We ran r2SCAN with HSE06 band edges on N on O's site in K2Ca6Si4O15 [P2/c] (site 2e at 0 0.26 0.25, in the growth that favours it most) and found that its energy of defect formation with the Fermi level at the gap centre is 0.68 eV.

We ran r2SCAN + spin-orbit coupling on Co$_4$Ni$_7$Ir [P-1] and found that its magnetic anisotropy constant K is 1.68 MJ/m³, its MAE is 0.13 meV per magnetic atom, its anisotropy field is 3.6 T, its magnetic hardness parameter κ is 1.24 and its upper limit of the energy product is 275 kJ/m³.

When Bi$_2$TeS$_5$ [Cmcm] is calculated with r2SCAN+rVV10 shifted to the HSE06 gap, the direct optical absorption coefficient α at λ = 589 nm is 19 per μm.

We ran r2SCAN on LaIrZn [Pnma] and found that its main component V$_{zz}$ of the EFG tensor at Ir is -21.3 ×10²¹ V/m² and its electric field gradient asymmetry η at the iridium nucleus is 0.78.

We ran PBEsol on GdZrSb [I4/mmm] and found that its minority-spin electron-phonon coupling constant λ is 0.44 and its spin-resolved λ$_{tr}$ for the minority channel is 0.46.

We ran r2SCAN+U on Li2CoFeO4 [Imma] and found that its cell volume per atom is 8.5 Å^3/atom.

When the 197Au Mössbauer spectrum of IrAu2Sn6 [Immm] is calculated with r2SCAN, the Au quadrupole splitting is -0.08 mm/s.

We ran r2SCAN + spin-orbit coupling on antiperovskite Mn$_3$RhN [Pm-3m] and found that its magnetic anisotropy constant K is -0.39 MJ/m³ and its MAE is -0.049 meV per magnetic atom.

We ran r2SCAN+U+rVV10 on V$_6$O$_5$F$_{19}$ [P1] and found that its energy above hull (E$_{hull}$) is 25 meV per atom.

We ran r2SCAN+U on Mo$_2$Si$_4$O$_7$(PO$_4$)$_4$ [P-1] (temp. 300 K) and found that its phonon thermal conductivity (κ$_{ph}$) is 2.3 W m-1 K-1, its κ$_L$ (isotopically pure) is 2.3 W m-1 K-1, its κ$_{lat}$ (grain size 100 nm) is 2.2 W m-1 K-1, its lattice thermal diffusivity (D$_{lat}$) is 1.2 mm²/s and its heat-capacity-weighted anharmonic phonon linewidth as a percentage of frequency is 2.9.

We ran r2SCAN + spin-orbit coupling on conduction electrons in AgGa$_5$Te$_8$ [C2] (remark: The undoped crystal's own electrons and holes change the coefficient by 10 μV/K or more up to 10¹⁹ per cm³ at 600 K and up to 10¹⁹ at 900 K, and the second set's often at heavier doping and lower temperature too. Those values hang on the gap, and on giving electrons and holes the same relaxation time. r2SCAN usually makes a gap too narrow. HSE06 gives these bands a gap of 0.56 eV) and found that its maximum S²σ/τ at 600 K for abs(S) ≥ 100 μV/K is 9.7 ×10¹⁰ W/(m K² s).

When GaMnCu2Te4 [I-42m, #121] is calculated with r2SCAN + spin-orbit coupling, the orbital moment per Mn atom (M ∥ c) is 0.041 Bohr magnetons, the orbital moment per Te atom (M ∥ c) is 0.018 Bohr magnetons, the Mn orbital moment for magnetization along the a axis is 0.034 Bohr magnetons and the Te orbital moment for magnetization along the a axis is 0.020 Bohr magnetons.